Relaxed structures from a DFT study of the aqueous equilibrium [Zr(HPO4)(H2PO4)(OH)(H2O)5] ⇌ [Zr(HPO4)2(OH)(H2O)2]⁻ + 3 H2O + H⁺; ligand, in any protonation state: phosphate

They can include metastable forms and fragments. Learned potentials proposed many of the starting structures.

A dissolved species (9 H, 12 O, 2 P and 1 Zr atoms, charge -1, singlet), relaxed in B3LYP-D4 in a continuum of water:
24
pbc="F F F"
Zr 0.553 -0.011 0.626
O -0.919 1.598 0.371
P -2.141 0.865 1.008
O -1.412 -0.441 1.469
O -3.164 0.504 -0.155
O -2.886 1.594 2.072
O 0.031 -0.844 -1.17
P -0.586 -0.317 -2.513
O 0.141 0.948 -2.917
O -0.294 -1.476 -3.598
O -2.088 -0.248 -2.414
O 2.542 -0.358 0.811
O 0.575 -2.099 1.515
O 0.945 1.159 2.557
O 1.494 1.536 -0.762
H -2.738 0.191 -1.022
H 0.645 -1.552 -3.839
H 2.909 -0.976 1.459
H 1.25 -2.747 1.254
H -0.276 -2.565 1.563
H 0.247 1.518 3.128
H 1.693 0.925 3.129
H 1.043 1.445 -1.665
H 2.436 1.351 -0.906

A dissolved species (9 H, 12 O, 2 P and 1 Zr atoms, charge -1, singlet), relaxed in B3LYP-D4 in a continuum of water:
24
pbc="F F F"
Zr -1.339 0.394 0.556
O 0.353 -1.038 0.799
P 0.726 -2.36 0.086
O 1.797 -3.179 0.701
O -0.616 -3.186 -0.059
O 1.17 -1.943 -1.396
O 0.224 1.853 0.894
P 1.74 1.984 0.782
O 2.38 0.646 1.357
O 2.398 3.163 1.387
O 1.958 1.923 -0.819
O -0.244 0.415 -1.646
O -2.294 -1.282 -0.209
O -1.964 0.32 2.436
O -2.604 1.716 -0.197
H -1.405 -2.534 -0.169
H 0.668 -1.152 -1.71
H 1.755 -0.117 1.215
H 2.883 1.976 -1.114
H -0.806 0.648 -2.402
H 0.513 1.041 -1.651
H -2.865 -1.239 -0.99
H -1.637 -0.182 3.196
H -2.792 2.136 -1.046

A dissolved species (7 H, 11 O, 2 P and 1 Zr atoms, charge -1, singlet), relaxed in B3LYP-D4 in a continuum of water:
21
pbc="F F F"
Zr 0.287 -0.369 0.108
O -1.051 -0.992 1.701
P -1.967 -1.928 0.856
O -1.294 -1.732 -0.537
O -1.712 -3.445 1.329
O -3.432 -1.702 0.939
O 1.694 1.196 -0.531
P 1.562 2.09 0.735
O 0.667 1.171 1.61
O 2.82 2.627 1.314
O 0.545 3.296 0.355
O -1.279 1.242 -0.568
O 0.576 -0.665 -2.123
O 1.688 -1.685 0.535
H -0.776 -3.709 1.317
H 0.971 4.057 -0.074
H -1.676 1.139 -1.448
H -0.982 2.171 -0.504
H 0.916 0.086 -2.637
H -0.161 -1.049 -2.626
H 2.604 -1.801 0.25

A dissolved species (9 H, 12 O, 2 P and 1 Zr atoms, charge -1, singlet), relaxed in B3LYP-D4 in a continuum of water:
24
pbc="F F F"
Zr 0.077 -0.249 1.043
O -0.455 1.116 -0.719
P -1.567 0.198 -1.303
O -1.632 -0.902 -0.226
O -1.313 -0.255 -2.713
O -2.977 0.958 -1.226
O 1.323 -1.088 -0.442
P 2.002 -0.723 -1.776
O 3.397 -1.189 -1.952
O 1.926 0.867 -1.899
O 1.094 -1.299 -2.945
O -0.69 -1.555 2.387
O 1.905 -1.211 2.185
O 1.08 1.374 1.706
O -1.666 1.031 1.955
H -2.559 0.669 1.838
H 0.799 2.259 1.431
H -1.649 -1.683 2.419
H 1.856 -1.142 3.152
H -3.203 1.459 -2.028
H 1.055 1.197 -1.542
H 0.146 -0.947 -2.922
H 2.767 -0.835 1.939
H -1.713 1.948 1.639

A dissolved species (9 H, 12 O, 2 P and 1 Zr atoms, charge -1, singlet), relaxed in B3LYP-D4 in a continuum of water:
24
pbc="F F F"
Zr 0.617 -0.372 -0.566
O -0.911 -1.443 0.602
P -0.65 -0.793 1.993
O 0.158 0.467 1.55
O -1.823 -0.573 2.876
O 0.396 -1.754 2.749
O -0.811 1.114 -1.15
P -1.778 2.149 -0.569
O -1.192 2.594 0.839
O -2.101 3.332 -1.401
O -3.158 1.386 -0.259
O 1.88 -1.636 0.448
O -0.416 -1.891 -1.899
O 1.73 -0.206 -2.241
O 2.01 1.386 -0.11
H -0.658 1.849 1.257
H 1.152 -1.912 2.125
H -3.05 0.548 0.226
H 2.84 -1.59 0.34
H 0.017 -2.342 -2.642
H -0.969 -2.545 -1.44
H 1.696 -0.76 -3.032
H 2.887 1.399 -0.527
H 2.133 1.592 0.831

A dissolved species (11 H, 13 O, 2 P and 1 Zr atoms, charge -1, singlet), relaxed in B3LYP-D4 in a continuum of water:
27
pbc="F F F"
Zr 0.003 0.113 -0.227
O -1.09 0.159 1.545
P -1.251 -0.652 2.869
O 0.205 -0.31 3.56
O -2.349 -0.141 3.744
O -1.258 -2.137 2.55
O -1.069 -0.532 -1.872
P -1.141 -0.053 -3.372
O -1.515 1.427 -3.356
O 0.386 -0.204 -3.879
O -1.995 -0.938 -4.224
O 1.588 -0.002 -1.486
O 1.035 2.033 0.565
O -1.19 1.873 -0.88
O 1.718 -0.392 1.299
O -0.235 -2.106 0.178
H 2.518 0.164 -1.276
H 0.556 -2.657 0.068
H 1.861 1.826 1.035
H -1.378 1.858 -1.893
H 2.204 -1.212 1.122
H 1.016 -0.092 -3.114
H 0.371 -0.802 4.381
H 1.38 -0.455 2.225
H 1.261 2.718 -0.087
H -1.034 2.785 -0.591
H -0.596 -2.271 1.117

A dissolved species (7 H, 11 O, 2 P and 1 Zr atoms, charge -1, singlet), relaxed in B3LYP-D4 in a continuum of water:
21
pbc="F F F"
Zr 0.743 -1.217 -0.336
O -1.422 -0.606 -0.355
P -1.661 -0.925 1.136
O -0.34 -1.667 1.487
O -1.983 0.286 1.971
O -2.81 -2.023 1.309
O 1.027 0.78 0.443
P 0.458 2.175 0.174
O 0.228 2.428 -1.287
O -0.809 2.408 1.071
O 1.44 3.269 0.8
O 2.49 -1.809 0.4
O 0.925 0.035 -2.197
O 0.436 -2.75 -1.557
H -0.095 -2.903 -2.35
H 2.974 -1.56 1.199
H 0.644 0.987 -2.05
H -3.697 -1.654 1.461
H -1.275 1.573 1.439
H 0.503 -0.281 -3.012
H 2.223 3.453 0.254

A dissolved species (7 H, 11 O, 2 P and 1 Zr atoms, charge -1, singlet), relaxed in B3LYP-D4 in a continuum of water:
21
pbc="F F F"
Zr 0.102 -0.147 0.286
O 2.102 -0.82 0.808
P 2.811 0.57 0.783
O 1.586 1.445 0.385
O 4.039 0.689 -0.042
O 3.233 0.946 2.289
O 0.078 -0.051 -1.886
P -1.396 -0.496 -2.114
O -1.807 -0.84 -0.659
O -1.67 -1.517 -3.158
O -2.113 0.913 -2.492
O 0.174 -2.419 0.219
O -0.734 -0.101 2.069
O -1.088 1.86 -0.003
H 2.499 0.904 2.926
H -3.032 0.823 -2.795
H -0.663 -2.909 0.263
H 0.82 -2.878 0.78
H -1.611 0.089 2.428
H -1.695 2.052 0.73
H -1.635 1.885 -0.815

A dissolved species with 12 outer waters (33 H, 24 O, 2 P and 1 Zr atoms, charge -1, singlet), relaxed in B3LYP-D4 in a continuum of water:
60
pbc="F F F"
Zr 0.425 -1.117 0.705
O -1.012 0.564 0.68
P -2.252 -0.218 1.208
O -1.576 -1.6 1.439
O -3.328 -0.324 0.055
O -2.922 0.373 2.411
O -0.147 -1.473 -1.226
P -0.757 -0.65 -2.41
O -0.146 0.747 -2.41
O -0.331 -1.421 -3.729
O -2.272 -0.672 -2.34
O 2.436 -1.613 0.768
O 0.395 -3.338 1.157
O 0.839 -0.374 2.782
O 1.477 0.625 -0.366
H -2.942 -0.488 -0.861
H 0.671 -1.401 -3.871
H 2.703 -2.452 1.17
H 0.715 -3.456 2.101
H -0.513 -3.685 1.145
H 0.239 0.305 3.219
H 1.78 -0.05 2.881
H 0.878 0.864 -1.137
H 2.303 0.304 -0.808
O -0.455 3.108 1.395
H 0.524 3.134 1.384
H -0.668 2.178 1.139
O 1.615 1.516 -4.328
H 0.95 1.309 -3.624
H 2.228 2.145 -3.919
O -3.47 1.901 -2.607
H -3.09 0.998 -2.574
H -2.783 2.451 -2.178
O 3.486 -0.807 -1.53
H 3.27 -1.294 -0.69
H 4.43 -0.593 -1.487
O 2.276 -1.156 -4.037
H 2.206 -0.195 -4.252
H 2.704 -1.16 -3.151
O 3.402 0.337 2.55
H 3.228 1.209 2.135
H 3.307 -0.311 1.815
O -0.797 1.45 3.827
H -1.642 1.087 3.469
H -0.618 2.206 3.233
O -1.135 3.174 -1.538
H -0.753 2.303 -1.793
H -0.95 3.259 -0.583
O 2.374 2.647 1.26
H 2.076 1.998 0.58
H 2.938 3.277 0.787
O -3.442 -3.178 -2.343
H -3.011 -2.292 -2.367
H -3.05 -3.658 -3.087
O -5.635 0.673 2.613
H -5.794 0.932 3.533
H -4.656 0.567 2.55
O 1.135 -3.149 3.697
H 2.061 -3.337 3.913
H 1.078 -2.174 3.643

A dissolved species with 12 outer waters (33 H, 24 O, 2 P and 1 Zr atoms, charge -1, singlet), relaxed in B3LYP-D4 in a continuum of water:
60
pbc="F F F"
Zr -0.298 0.114 -0.148
O -1.877 1.615 -0.601
P -3.071 0.871 0.046
O -2.308 -0.376 0.593
O -4.081 0.432 -1.087
O -3.836 1.613 1.103
O -0.759 -0.82 -1.932
P -1.373 -0.385 -3.315
O -0.702 0.911 -3.746
O -1.006 -1.553 -4.337
O -2.881 -0.349 -3.236
O 1.74 -0.332 -0.17
O -0.097 -1.7 1.168
O 0.092 1.485 1.5
O 0.562 1.691 -1.548
H -3.618 0.109 -1.941
H -0.021 -1.656 -4.523
H 2.107 -0.813 0.585
H 0.404 -2.518 0.864
H -0.895 -2.004 1.681
H -0.65 1.753 2.126
H 0.971 1.537 1.993
H 0.125 1.558 -2.438
H 1.534 1.68 -1.693
O 1.264 -0.941 3.543
H 0.897 -1.236 2.68
H 1.682 -1.727 3.926
O -1.297 -0.364 4.48
H -0.346 -0.541 4.285
H -1.389 -0.437 5.441
O -1.921 1.998 3.123
H -1.834 1.176 3.657
H -2.686 1.857 2.519
O 4.469 1.815 1.106
H 4.827 2.712 1.179
H 4.145 1.74 0.178
O 1.614 -2.426 -2.002
H 0.668 -2.208 -2.113
H 1.901 -1.665 -1.445
O -6.171 2.929 0.576
H -5.318 2.468 0.767
H -6.203 3.658 1.212
O 2.332 1.521 2.836
H 2.238 0.591 3.135
H 3.112 1.561 2.231
O 3.312 1.343 -1.375
H 2.831 0.583 -0.927
H 3.86 0.946 -2.069
O 1.854 0.94 -4.686
H 2.376 1.194 -3.909
H 0.915 0.964 -4.371
O 1.609 -1.803 -4.734
H 1.825 -2.069 -3.812
H 1.836 -0.843 -4.77
O -2.34 -2.151 2.602
H -2.072 -1.592 3.366
H -2.644 -1.497 1.932
O 1.165 -3.85 0.302
H 1.996 -4.025 0.77
H 1.431 -3.488 -0.579

A dissolved species with 12 outer waters (31 H, 23 O, 2 P and 1 Zr atoms, charge -1, singlet), relaxed in B3LYP-D4 in a continuum of water:
57
pbc="F F F"
Zr -0.011 -0.851 -0.017
O -1.122 -1.684 1.675
P -1.725 -2.933 0.959
O -1.104 -2.705 -0.454
O -1.123 -4.244 1.597
O -3.218 -3.046 0.978
O 1.114 0.913 -0.68
P 1.217 1.646 0.691
O 0.295 0.73 1.534
O 2.62 1.816 1.194
O 0.497 3.058 0.575
O -1.86 0.268 -0.643
O 0.271 -1.211 -2.215
O 1.706 -1.775 0.411
H -0.105 -4.264 1.601
H 1.016 3.728 0.007
H -2.74 -0.206 -0.671
H -2.035 1.201 -0.343
H 0.737 -0.545 -2.773
H -0.503 -1.58 -2.713
H 2.602 -1.367 0.326
O 1.832 0.81 -3.208
H 1.589 1.104 -2.292
H 1.508 1.498 -3.809
O 4.085 -0.38 0.245
H 4.257 -0.075 -0.672
H 3.66 0.4 0.668
O -1.705 1.967 2.992
H -0.948 1.547 2.522
H -2.236 2.33 2.261
O -4.706 -1.71 2.949
H -3.959 -1.231 3.375
H -4.251 -2.224 2.248
O -2.338 -0.575 3.909
H -1.855 -1.023 3.179
H -2.247 0.377 3.674
O 1.478 -4.172 1.571
H 1.848 -4.838 0.971
H 1.643 -3.292 1.125
O 4.157 3.135 -0.696
H 3.71 2.672 0.05
H 4.317 2.417 -1.346
O 1.911 4.654 -0.911
H 1.557 4.682 -1.813
H 2.764 4.147 -0.975
O -4.164 -1.083 -0.688
H -4.868 -0.597 -0.234
H -3.929 -1.826 -0.078
O 4.431 0.826 -2.297
H 3.58 0.785 -2.793
H 5.13 0.643 -2.943
O -1.966 -2.496 -3.015
H -2.739 -1.913 -3.069
H -1.887 -2.721 -2.059
O -2.237 2.774 0.226
H -1.294 3.047 0.284
H -2.656 3.391 -0.393

A dissolved species with 12 outer waters (31 H, 23 O, 2 P and 1 Zr atoms, charge -1, singlet), relaxed in B3LYP-D4 in a continuum of water:
57
pbc="F F F"
Zr -0.724 -0.478 0.345
O -2.145 -1.362 1.689
P -2.906 -2.264 0.661
O -2.103 -1.851 -0.618
O -2.603 -3.789 0.965
O -4.383 -2.082 0.609
O 0.753 1.154 0.064
P 0.287 2.034 1.274
O -0.757 1.071 1.898
O 1.383 2.524 2.165
O -0.56 3.241 0.678
O -2.094 1.083 -0.635
O 0.188 -0.92 -1.644
O 0.735 -1.687 1.093
H -1.632 -4.031 0.861
H -0.018 3.817 0.037
H -2.087 1.103 -1.652
H -1.914 2.001 -0.355
H 1.06 -0.532 -1.815
H 0.244 -1.899 -1.878
H 1.609 -1.628 0.676
O 0.246 -3.505 -2.115
H 0.198 -3.893 -1.209
H 1.075 -3.835 -2.492
O -4.897 0.583 -0.088
H -3.97 0.83 -0.273
H -4.824 -0.362 0.172
O -0.03 -4.207 0.558
H 0.448 -4.894 1.046
H 0.333 -3.33 0.863
O 3.449 0.853 -0.259
H 3.68 0.312 -1.028
H 2.464 0.869 -0.225
O -1.922 1.116 -3.224
H -2.002 0.147 -3.395
H -0.966 1.336 -3.214
O 3.463 0.767 2.611
H 2.731 1.423 2.544
H 3.67 0.591 1.671
O 3.255 3.663 0.356
H 2.692 3.388 1.111
H 3.511 2.804 -0.036
O 0.626 2.144 -2.553
H 1.441 1.864 -2.998
H 0.682 1.751 -1.652
O 1.876 -1.3 3.603
H 2.505 -0.601 3.305
H 1.4 -1.53 2.774
O 0.975 4.499 -1.031
H 0.884 3.827 -1.741
H 1.848 4.289 -0.617
O -0.306 0.19 4.544
H -0.565 0.551 3.672
H 0.485 -0.353 4.325
O -2.511 -1.577 -3.321
H -2.4 -1.745 -2.355
H -1.876 -2.172 -3.746

A dissolved species with 12 outer waters (35 H, 25 O, 2 P and 1 Zr atoms, charge -1, singlet), relaxed in B3LYP-D4 in a continuum of water:
63
pbc="F F F"
Zr 0.704 -0.189 0.561
O -0.22 1.83 -0.034
P -1.579 1.616 0.659
O -1.294 0.249 1.352
O -2.706 1.414 -0.444
O -2.039 2.692 1.597
O 0.015 -0.674 -1.316
P -0.396 -0.055 -2.678
O 0.59 1.031 -3.072
O -0.268 -1.266 -3.731
O -1.859 0.337 -2.658
O 2.456 -1.294 0.569
O -0.274 -2.338 0.699
O 0.688 -1.03 2.797
O 2.159 0.965 -0.862
H -2.379 0.989 -1.312
H 0.685 -1.405 -3.965
H 2.487 -2.106 1.1
H -0.58 -2.696 -0.182
H -1.082 -2.351 1.263
H 1.065 -1.936 2.887
H 1.252 -0.44 3.322
H 1.652 1.158 -1.696
H 2.899 0.398 -1.167
O 1.676 1.279 1.957
H 2.664 1.283 1.97
H 1.284 2.15 2.244
O 1.601 -3.564 2.313
H 0.866 -3.5 1.667
H 1.454 -4.379 2.815
O 0.062 3.722 -3.245
H 0.202 2.747 -3.218
H 0.341 4.014 -2.351
O 2.445 -0.884 -4.109
H 2.078 0.003 -3.921
H 2.956 -1.089 -3.294
O 0.825 4.261 -0.573
H 1.786 4.183 -0.481
H 0.475 3.37 -0.321
O -3.475 -1.837 -1.998
H -3.928 -1.525 -1.183
H -2.949 -1.055 -2.287
O 0.374 3.467 2.776
H -0.535 3.277 2.439
H 0.292 3.458 3.741
O -4.57 -0.654 0.342
H -4.013 0.116 0.113
H -4.036 -1.147 1.001
O 4.254 0.542 1.617
H 4.7 0.196 2.404
H 3.749 -0.223 1.246
O 3.812 -1.176 -1.698
H 3.384 -1.406 -0.828
H 4.768 -1.206 -1.551
O -4.449 1.754 2.745
H -4.657 1.027 2.137
H -3.619 2.136 2.383
O -1.258 -3.405 -1.585
H -2.109 -2.905 -1.683
H -0.709 -3.044 -2.301
O -2.67 -1.877 2.056
H -2.241 -0.986 1.971
H -2.808 -2.02 3.004

A dissolved species with 12 outer waters (35 H, 25 O, 2 P and 1 Zr atoms, charge -1, singlet), relaxed in B3LYP-D4 in a continuum of water:
63
pbc="F F F"
Zr 0.307 0.102 0.295
O -0.851 1.976 -0.104
P -2.166 1.584 0.622
O -1.769 0.167 1.111
O -3.347 1.485 -0.428
O -2.601 2.515 1.717
O -0.606 -0.695 -1.372
P -1.338 -0.376 -2.698
O -0.585 0.702 -3.459
O -1.242 -1.757 -3.534
O -2.808 -0.119 -2.448
O 2.139 -0.863 0.141
O -0.219 -2.164 0.836
O 0.473 -0.188 2.535
O 1.334 1.17 -1.603
H -3.152 0.883 -1.218
H -0.335 -1.838 -3.927
H 2.248 -1.706 0.62
H -0.549 -2.668 0.05
H -0.949 -2.221 1.504
H 0.056 0.555 3.048
H 1.349 -0.412 2.95
H 0.675 1.122 -2.348
H 2.091 0.634 -1.931
O 1.56 1.842 1.142
H 2.472 1.559 1.389
H 1.676 2.619 0.54
O 1.881 3.738 -0.789
H 2.81 3.985 -0.913
H 1.757 2.924 -1.329
O -1.3 -3.588 -1.248
H -1.201 -3.144 -2.114
H -1.13 -4.528 -1.407
O -0.838 1.841 3.785
H -1.486 2.153 3.109
H -0.262 2.604 3.949
O 1.299 -1.226 -4.465
H 1.956 -1.215 -3.733
H 0.88 -0.345 -4.397
O -2.371 -2.009 2.519
H -2.112 -1.898 3.447
H -2.339 -1.1 2.132
O 3.072 -0.864 -2.331
H 2.828 -1.018 -1.375
H 4.039 -0.818 -2.366
O 3.94 0.544 1.52
H 4.776 0.779 1.091
H 3.433 -0.021 0.875
O 2.833 -1.047 3.529
H 3.43 -0.518 2.959
H 2.724 -1.894 3.046
O -1.17 3.285 -2.565
H -1.026 2.446 -3.053
H -1.059 2.987 -1.638
O 2.106 -3.185 1.877
H 2.325 -4.095 1.63
H 1.182 -3.029 1.574
O -3.815 -2.218 -0.846
H -3.04 -2.81 -0.877
H -3.534 -1.455 -1.397
O -5.104 3.6 1.848
H -4.198 3.207 1.809
H -5.15 4.024 2.717
